Computed values

Task: estimate the r²SCAN result for the Si-Hf pair (Si_{La}–Hf_{La}) in hexagonal La₂O₃ in P3̄m1, no. 164 (defect charge of +2) (remark: such values missed their lab check, which had only other elements).
Answer: initial-state ΔE_B(La 3d), defective minus perfect crystal, for a single atom 3.2 Å from the defect centre (lower signed value of 2 site types there) 0.47 eV, La 3d BE(defective) − BE(pristine), initial state only, single atom, higher-valued of 2 kinds of site at 3.2 Å from the defect centre 0.53 eV and initial-state La 3d core-level shift (CLS) in binding energy vs. pristine bulk, mean over 2 atoms 5.0 Å from the defect centre -0.04 eV